Task: estimate the r2SCAN+rVV10 result for Ba2HfS2Te2 in I4/mmm (at 300 K).
Answer: κ_L,a 3.7 W/m-K, lattice thermal conductivity along the b axis 3.7 W/m-K and lattice part of the thermal conductivity along c 1.6 W/m-K

Task: estimate the r2SCAN and r2SCAN+rVV10 result for Au3RbSe2 in P-3m1.
Answer: ion-clamped dielectric constant 6.59, ionic part of the relative permittivity 2.67, index of refraction (n) 2.57, refractive index anisotropy (Δn) 0.368, sub-gap reflectivity R 0.193 and high-frequency polarizability α_∞ 25.9 Å³ per formula unit

Q: What does r2SCAN+U give for Ni4O9Ta2 in P-3c1 (remark: without LO-TO splitting)?
A: The ω_max(Γ) is 801 cm-1.

Task: estimate the r²SCAN result for FeSi-type RhSn.
Answer: first moment of the normalized rhodium partial phonon density of states 137 cm-1 and first moment of the normalized tin partial phonon density of states 143 cm-1

Task: estimate the r²SCAN result for SrAg2SiSe3S in P1.
Answer: refractive index for light polarized at θ = 53° from z and φ = 146° from x 2.416, refractive index for light polarized at θ = 37° from z and φ = −29° from x 2.589 and refractive index for light polarized at θ = 88° from z and φ = −122° from x 2.678

Task: estimate the HSE06 + spin-orbit coupling result for CaGeZn in P-6m2.
Answer: intrinsic Seebeck coefficient at 300 K with DOS scattering 45 μV K⁻¹, intrinsic Seebeck coefficient at 600 K with DOS scattering 77 μV K⁻¹ and intrinsic Seebeck coefficient at 900 K with DOS scattering 74 μV K⁻¹

Q: What does HSE06 + spin-orbit coupling give for electrons in CaBi2Te4 in R-3m?
A: The S (300 K, doping 1e+18 cm⁻³) is -223 μV K⁻¹, the S (300 K, doping 1e+19 cm⁻³) is -88 μV K⁻¹ and the S (300 K, doping 1e+20 cm⁻³) is -35 μV K⁻¹.

Task: estimate the r2SCAN + spin-orbit coupling result for p-type transport in SSeSi in C2/m.
Answer: S (600 K, doping 1e+18 cm⁻³) 702 μV K⁻¹, S (600 K, doping 1e+19 cm⁻³) 503 μV K⁻¹, S (600 K, doping 1e+20 cm⁻³) 306 μV K⁻¹ and S (600 K, doping 1e+21 cm⁻³) 121 μV K⁻¹

Task: estimate the r²SCAN result for BaSrZr2O6 in Cmmm.
Answer: formation energy relative to the convex hull 22 meV atom⁻¹, crystal binding energy relative to isolated atoms 6.80 eV per atom and density ρ 5.78 g/cm^3

Task: estimate the r2SCAN+U result for GeO4V in I4_1md (at 300 K).
Answer: cubic anharmonic force as a percentage of the harmonic force at classical thermal displacements 12, four-phonon percentage of the total scattering rate of heat-carrying phonons 4 and percentage contribution of tunneling to thermal conductivity 3

Q: What does r2SCAN+rVV10 and HSE06 give for K6MnS4 in P6_3mc?
A: The ion-clamped dielectric constant is 3.25, the ionic part of the relative permittivity is 3.21, the index of refraction (n) is 1.80, the refractive index anisotropy (Δn) is 0.014, the sub-gap reflectivity R is 0.082 and the high-frequency polarizability α_∞ is 32.4 Å³ per formula unit.

Q: What does r2SCAN+U give for Ti2(SO4)3 in P-1?
A: The ΔH_f is -2.1 eV per atom.